Simulation summary

optB88-vdW//rev-vdW-DF2 predicts that the reaction Ir(MeCp)(chd)* → Ir(MeCp)* + chd* on Ir(211) precovered with 7.7 O per nm² (1.82 nm² cell, chd: 1,3-cyclohexadiene) (remark: the same calculation in rev-vdW-DF2 missed its lab check on clean surfaces' barriers; an adsorbate's ring lies on the surface, and has nearly left its metal; an adsorbed state may be short-lived; the barrier may be far too high, as the path may not begin at the reactant's lowest pose; DFT didn't follow the whole path) has an activation barrier from the adsorbed reactant of 0.65 eV.
rev-vdW-DF2 predicts that the surface reaction CH3CH2I_ads → CH2CH2I_ads + H_ads on Rh(111) with 3.0 × 10¹⁴ cm⁻² of preadsorbed CH2CHCH2 (supercell area of 1.01 nm²) (remark: this method missed its lab check on clean surfaces' barriers) has an activation barrier from the adsorbed reactant of 1.02 eV and an energy of the transition state less that on the clean surface, both relative to the gas of 1.19 eV.